| formula | symmetry | case | method | remark | calculated band gap Eg [eV] |
|---|---|---|---|---|---|
| CrGa2Te4 | P-3m1 | - | r2SCAN+rVV10 | - | 0.00 |
| GaAlN2 | P4/nmm | +3% shear strain between [110] and [001] | mBJ | - | 3.37 |
| AlB2N3 | Cm | - | HSE06 | - | 4.05 |
| NbIrCuPt | Pmmm | - | HSE03 | - | 0.00 |
| Ti2VMoC4 | P2/m | - | r2SCAN-L | - | 0.00 |
| BaSbAsO6 | P312 | at 16 GPa | HSE06 | - | 5.68 |
| B3NP2 | Imm2 | +1.2% [001] uniaxial strain | HSE06 | - | 1.56 |
| ZrSn2SiO8 | Cmm2 | - | HSE06 | - | 3.84 |
| Ga3PAs2 | P6_3mc | - | LAK | - | 1.55 |
| MnAu4 | C2/m | - | PBEsol+SOC | not the ground state | 0.00 |
| MoNi5 | P-1 | - | MS1 | - | 0.00 |
| scheelite-type BaWO4 | - | under an applied pressure of 1.5 GPa | r2SCAN | - | 5.25 |